compound  case  theory  remark  result
H/Ge(110) surface, H-covered everywhere but the reaction site  reaction GeH3SiH3(g) → GeH3* + SiH3* (dissociative adsorption) at two bonded surface atoms (bare Ge and bare Ge), 1.36 nm² slab cell  HSE06-D3(BJ)//r2SCAN+rVV10 with a ωB97M-V cluster correction  r2SCAN+rVV10 missed its lab check on barriers; a lower path may exist  activation barrier (from the adsorbed state) 0.71 eV; transition-state energy (relative to the separated reactants) 0.18 eV; overall barrier (largest rise from any state to a later one) 0.71 eV
OH-terminated α-cristobalite SiO2(101) with 4.9 OH nm⁻² as single silanols  reaction Zr-O-H* + GaMe3 → Zr-O-GaMe2* + CH4 (next cycle's ligand exchange; following O-H* + ZrCl4 → O-ZrCl3* + HCl and then O-ZrCl3* + H2O → O-ZrCl2(OH)* + HCl and then O-ZrCl2(OH)* + H2O → O-ZrCl(OH)2* + HCl and then O-ZrCl(OH)2* + H2O → O-Zr(OH)3* + HCl; the grafted Zr is bonded to one O and one OH of the surface), periodic cell with a 1.63 nm² cross section  HSE06-D3(BJ)//r2SCAN+rVV10  r2SCAN+rVV10 missed its lab check on barriers  activation barrier (from the adsorbed state) 0.73 eV; transition-state energy (relative to the separated reactants) -0.10 eV; reverse barrier (from the adsorbed products) 1.45 eV; overall barrier (largest rise from any state to a later one, desorption included) 0.73 eV
hydroxylated hexagonal La2O3(0001) surface with 10.0 OH/nm²  reaction O-H* + LaCp3 → O-La(C5H5)2* + CpH (first ligand exchange), 1.20 nm² slab cell  RPBE//r2SCAN+rVV10  r2SCAN+rVV10 missed its lab check on barriers; a barrierless path may exist; a higher saddle may lie on the way  activation barrier (from the adsorbed state) 0.82 eV; transition-state energy (relative to the separated reactants) 0.89 eV; reverse barrier (from the adsorbed products) 0.40 eV; overall barrier (largest rise from any state to a later one, desorption included) 0.89 eV
Si(001)-(2×1)-H surface with SB steps (unrebonded)  reaction Ge2H6(g) + H* → GeH3* + GeH4(g) (exchange with a surface group; the molecule's Ge atom gives one of its own H atoms to the leaving group, and takes the surface's) at a surface Si atom at a step's edge, 4.73 nm² slab cell  rev-vdW-DF2//r2SCAN+rVV10  not checked against measurements  activation barrier (largest rise from a minimum to a saddle) 1.40 eV; reverse barrier (largest rise from a minimum to a saddle) 1.27 eV
β-Si3N4(0001) with 6.0 NH2 and 6.0 NH per nm²  reaction N-Ti(NMe2)3* + N2H4 → N-Ti(NMe2)2(NHNH2)* + HNMe2 (co-reactant's ligand exchange; following N-H* + Ti(NMe2)4 → N-Ti(NMe2)3* + HNMe2; the grafted Ti is bonded to one NH of the surface), 1.50 nm² cell  r2SCAN+rVV10  this method missed its lab check on barriers  activation barrier (from the adsorbed state) 1.00 eV; transition-state energy (relative to the separated reactants) 0.29 eV; reverse barrier (from the adsorbed products) 0.30 eV; overall barrier (largest rise from any state to a later one, desorption included) 1.00 eV
(110)-oriented InAs with a clean surface  etch step CF3I(g) → CF3 (on 1 In) + I (on 1 As) (CF3I breaking its C-I bond), lateral cell area of 1.57 nm²  HSE06-D3(BJ)//r2SCAN+rVV10  not checked against measurements  activation barrier (from the adsorbed state) 1.06 eV; transition-state energy (relative to the separated reactants) 0.34 eV; reverse barrier 1.12 eV
hydroxylated bixbyite In2O3(111) at a bridging-OH density of 3.4 nm⁻²  reaction O-InMe2* + N2O → O-InMe(OMe)* + N2 (oxidant's insertion; following O-H* + InMe3 → O-InMe2* + CH4; the grafted In is bonded to one O and one OH of the surface), periodic cell with a 1.78 nm² cross section  HSE06-D3(BJ)//r2SCAN+rVV10  not checked against measurements  activation barrier (from the adsorbed state) 2.43 eV; transition-state energy (relative to the separated reactants) 2.07 eV; reverse barrier (from the adsorbed products) 4.88 eV; overall barrier (largest rise from any state to a later one, desorption included) 2.43 eV
4H-SiC(0001), with one H on each top Si atom  etch step (*C)3Si(OH) + H2O(g) → (*C)2Si(OH)2 + *CH (H2O breaking the Si-C back bond), 0.98 nm² cell  HSE06-D3(BJ)//r2SCAN+rVV10  r2SCAN+rVV10 missed its lab check on barriers; on the hexagonally stacked one of this polytype's two terraces  activation barrier (from the adsorbed state) 3.11 eV; transition-state energy (relative to the separated reactants) 2.75 eV; reverse barrier 1.31 eV
clean GaAs(111)B-2×2  reaction SiH4(g) → SiH3* + H* (dissociative adsorption) at two atoms of one trimer (bare As and bare As), 1.66 nm² cell  RPBE//r2SCAN+rVV10  r2SCAN+rVV10 missed its lab check on barriers; a lower path may exist  activation barrier (from the adsorbed state) 1.81 eV; transition-state energy (relative to the separated reactants) 1.95 eV; overall barrier (largest rise from any state to a later one) 1.95 eV
hydroxylated wurtzite ZnO(0001), with 5.6 bridging OH per nm²  reaction OH* + EtOH → OEt* + H2O (surface group's replacement), 1.08 nm² cell  RPBE//r2SCAN+rVV10  not checked against measurements; a barrierless path may exist; a higher saddle may lie on the way; a lower path may exist; the polar slab has an unscreened field; the product isn't quite the equation's; the saddle covers only a later part of the step  activation barrier (from the start of the path) 0.03 eV; transition-state energy (relative to the separated reactants) -0.35 eV; overall barrier (largest rise from any state to a later one, desorption included) 0.57 eV
H-terminated Si0.5Ge0.5(100)-(2×1) with one H per dimer atom  etch step (*Ge)2(*SiH)Ge• + SF4(g) → (*Ge)2(*SiH)GeF + SF3(g) (the dangling bond taking F from SF4), periodic slab with a lateral area of 1.22 nm²  HSE06-D3(BJ)//r2SCAN+rVV10 with a ωB97M-V cluster correction  r2SCAN+rVV10 missed its lab check on barriers; one random arrangement of the alloy; semilocal DFT tends to lower or remove radicals' barriers  activation barrier (from the adsorbed state) 0.52 eV; transition-state energy (relative to the separated reactants) 0.34 eV; overall barrier (largest rise from any state to a later one, desorption included) 0.52 eV
(10-14) NiCl2  ligand transfer Cl* + Ga(CH3)3 → CH3* + GaCl(CH3)2, which hands CH3 to a top Ni atom (originally bonded to 5 Cl), lateral cell area of 1.44 nm²  rev-vdW-DF2//r2SCAN+rVV10  r2SCAN+rVV10 missed its lab check on barriers; a higher saddle may lie on the way; a lower path may exist; the saddle may be that of another motion  activation barrier (from the adsorbed state) 0.81 eV; transition-state energy (relative to the separated reactants) 0.14 eV
hydroxylated α-phase Al2O3(0001) at 15.3 bridging OH per nm²  reaction O-H* + SnMe4 → O-SnMe3* + CH4 (first ligand exchange), periodic cell with a 1.37 nm² cross section  r2SCAN+rVV10  this method missed its lab check on barriers  activation barrier (from the adsorbed state) 1.79 eV; transition-state energy (relative to the separated reactants) 1.28 eV; reverse barrier (from the adsorbed products) 2.44 eV; overall barrier (largest rise from any state to a later one, desorption included) 1.79 eV
amorphous Si2N2O with 1.7 NH2, 3.4 OH and 3.4 NH per nm²  etch step (*NH)2(*O)Si(OH) + H2O(g) + H2O(g) → (*NH)2Si(OH)2 + *OH + H2O(g) (H2O breaking the Si-O back bond, with a second H2O as the proton's relay), at the Si that starts bonded to O at 1.62, O at 1.66, N at 1.70 and N at 1.73 Å, whose 1.66 Å bond breaks, 1.18 nm² cell  RPBE//r2SCAN+rVV10  r2SCAN+rVV10 missed its lab check on barriers; its edge-sharing tetrahedra may be unusually reactive; one patch of a glass that a learned potential made; one site of one small amorphous model; the surface is metastable, as it has a lower form  activation barrier (from the adsorbed state) 2.63 eV; transition-state energy (relative to the separated reactants) 1.98 eV; reverse barrier (from the adsorbed products) 2.20 eV
adsorbate-free rutile GeO2(110)  etch step COF2(g) → COF (on 1 O) + F (on 1 Ge) (COF2 breaking its C-F bond), periodic slab with a lateral area of 1.07 nm²  r2SCAN+rVV10  not checked against measurements; sensitive to the slab's thickness  activation barrier (from the adsorbed state) 0.68 eV; transition-state energy (relative to the separated reactants) -0.18 eV; reverse barrier 1.48 eV; overall barrier (largest rise from any state to a later one) 0.68 eV
HfF4(100)  ligand transfer F* + Ti(NMe2)4 → NMe2* + TiF(NMe2)3, which hands NMe2 to a top Hf atom (originally bonded to 6 F), 1.52 nm² cell  ωB97M-V//r2SCAN+rVV10  r2SCAN+rVV10 missed its lab check on barriers; a higher saddle may lie on the way; a lower path may exist  activation barrier (from the adsorbed state) 0.23 eV; transition-state energy (relative to the separated reactants) -1.79 eV; reverse barrier (from the adsorbed products) 0.18 eV